DFT results

Compound & Symmetry & Method & Result \\
\hline
V3MoGa2C2 & P3m1 & r2SCAN meta-GGA & imaginary part of the interband dielectric function at 3 eV 18; imaginary part of the interband dielectric function at 5 eV 14 \\
Mg8PdGa2 & C2/m & r2SCAN meta-GGA & imaginary part of the interband dielectric function at 3 eV 9.3; imaginary part of the interband dielectric function at 5 eV 2.4 \\
La2IrZnIn & P2_1/m & r2SCAN meta-GGA & imaginary part of the interband dielectric function at 0.5 eV 64; imaginary part of the interband dielectric function at 0.75 eV 59; imaginary part of the interband dielectric function at 1 eV 38; imaginary part of the interband dielectric function at 1.25 eV 30; imaginary part of the interband dielectric function at 1.5 eV 22; imaginary part of the interband dielectric function at 2 eV 20 \\
GeTe & R-3m & r²SCAN+rVV10 & imaginary part of the interband dielectric function at 3 eV 28; imaginary part of the interband dielectric function at 5 eV 6.1 \\
Ca2AgAu & Pmc21 & r2SCAN meta-GGA & imaginary part of the interband dielectric function at 0.5 eV 56; imaginary part of the interband dielectric function at 0.75 eV 47; imaginary part of the interband dielectric function at 1 eV 37; imaginary part of the interband dielectric function at 1.25 eV 22; imaginary part of the interband dielectric function at 1.5 eV 13; imaginary part of the interband dielectric function at 2 eV 8.5 \\
SrCaLa2Pt & P4/mmm & r2SCAN meta-GGA & imaginary part of the interband dielectric function at 0.5 eV 50; imaginary part of the interband dielectric function at 0.75 eV 34; imaginary part of the interband dielectric function at 1 eV 25; imaginary part of the interband dielectric function at 1.25 eV 23; imaginary part of the interband dielectric function at 1.5 eV 18; imaginary part of the interband dielectric function at 2 eV 12 \\
Ti2Ni2SnSb & R3m & r2SCAN meta-GGA & imaginary part of the interband dielectric function at 3 eV 16; imaginary part of the interband dielectric function at 5 eV 8.7 \\
Y3PtAgAuIn3 & P-6 & r2SCAN meta-GGA & imaginary part of the interband dielectric function at 0.5 eV 19; imaginary part of the interband dielectric function at 0.75 eV 14; imaginary part of the interband dielectric function at 1 eV 35; imaginary part of the interband dielectric function at 1.25 eV 41; imaginary part of the interband dielectric function at 1.5 eV 30; imaginary part of the interband dielectric function at 2 eV 22 \\
LaNiP2 & I-4m2 & r2SCAN meta-GGA & imaginary part of the interband dielectric function at 3 eV 10; imaginary part of the interband dielectric function at 5 eV 7.9 \\
MgHf5Zn6 & Immm & r2SCAN meta-GGA & imaginary part of the interband dielectric function at 0.5 eV 37; imaginary part of the interband dielectric function at 0.75 eV 40; imaginary part of the interband dielectric function at 1 eV 33; imaginary part of the interband dielectric function at 1.25 eV 28; imaginary part of the interband dielectric function at 1.5 eV 28; imaginary part of the interband dielectric function at 2 eV 23 \\
Ti2CoNi & P4/mmm & r2SCAN meta-GGA & imaginary part of the interband dielectric function at 0.5 eV 99; imaginary part of the interband dielectric function at 0.75 eV 48; imaginary part of the interband dielectric function at 1 eV 30; imaginary part of the interband dielectric function at 1.25 eV 22; imaginary part of the interband dielectric function at 1.5 eV 16; imaginary part of the interband dielectric function at 2 eV 14 \\
BaRh2Ga2 & Fddd & r2SCAN meta-GGA & imaginary part of the interband dielectric function at 3 eV 9.8; imaginary part of the interband dielectric function at 5 eV 5.0 \\
La2Pd8As & Amm2 & r2SCAN meta-GGA & imaginary part of the interband dielectric function at 0.5 eV 59; imaginary part of the interband dielectric function at 0.75 eV 41; imaginary part of the interband dielectric function at 1 eV 35; imaginary part of the interband dielectric function at 1.25 eV 31; imaginary part of the interband dielectric function at 1.5 eV 30; imaginary part of the interband dielectric function at 2 eV 24 \\
Sc4Hf3TiN8 & R-3m & r2SCAN meta-GGA & imaginary part of the interband dielectric function at 0.5 eV 7.7; imaginary part of the interband dielectric function at 0.75 eV 7.4; imaginary part of the interband dielectric function at 1 eV 6.4; imaginary part of the interband dielectric function at 1.25 eV 4.2; imaginary part of the interband dielectric function at 1.5 eV 2.6; imaginary part of the interband dielectric function at 2 eV 0.98 \\
Cu2Se & C2/m & r²SCAN+rVV10 & imaginary part of the interband dielectric function at 3 eV 8.6; imaginary part of the interband dielectric function at 5 eV 8.2 \\
Hf3PdPt2In2Al & Amm2 & r2SCAN meta-GGA & imaginary part of the interband dielectric function at 0.5 eV 7.9; imaginary part of the interband dielectric function at 0.75 eV 15; imaginary part of the interband dielectric function at 1 eV 29; imaginary part of the interband dielectric function at 1.25 eV 28; imaginary part of the interband dielectric function at 1.5 eV 22; imaginary part of the interband dielectric function at 2 eV 27 \\
Gd2Fe2I & P6_3/mmc & r2SCAN meta-GGA & imaginary part of the interband dielectric function at 0.5 eV 10; imaginary part of the interband dielectric function at 0.75 eV 10; imaginary part of the interband dielectric function at 1 eV 10; imaginary part of the interband dielectric function at 1.25 eV 6.7; imaginary part of the interband dielectric function at 1.5 eV 9.3; imaginary part of the interband dielectric function at 2 eV 11 \\
SrLaNi8B2 & P6/mmm & r2SCAN meta-GGA & imaginary part of the interband dielectric function at 3 eV 12; imaginary part of the interband dielectric function at 5 eV 7.3 \\
La2Pd4Ga5 & Fmmm & r2SCAN meta-GGA & imaginary part of the interband dielectric function at 0.5 eV 67; imaginary part of the interband dielectric function at 0.75 eV 54; imaginary part of the interband dielectric function at 1 eV 39; imaginary part of the interband dielectric function at 1.25 eV 24; imaginary part of the interband dielectric function at 1.5 eV 20; imaginary part of the interband dielectric function at 2 eV 16 \\
Ba3In2Sb4 & C2/m & r²SCAN+rVV10 & imaginary part of the interband dielectric function at 3 eV 13; imaginary part of the interband dielectric function at 5 eV 8.2 \\
Y4GaAsS2 & P2/m & r2SCAN meta-GGA & imaginary part of the interband dielectric function at 3 eV 7.8; imaginary part of the interband dielectric function at 5 eV 6.8 \\
VNiRuGa & I-4m2 & r2SCAN meta-GGA & imaginary part of the interband dielectric function at 3 eV 26; imaginary part of the interband dielectric function at 5 eV 9.3 \\
CaLaInSn & Pmmm & r2SCAN meta-GGA & imaginary part of the interband dielectric function at 3 eV 11; imaginary part of the interband dielectric function at 5 eV 6.2 \\
CaPd4ZnSn2 & R-3m & r2SCAN meta-GGA & imaginary part of the interband dielectric function at 3 eV 7.8; imaginary part of the interband dielectric function at 5 eV 5.6 \\